Simulation summary

Crystal  Symmetry  Method  B_0 [GPa]
KGaSe2  C2/c  PET-OMat-S (machine-learned potential)  13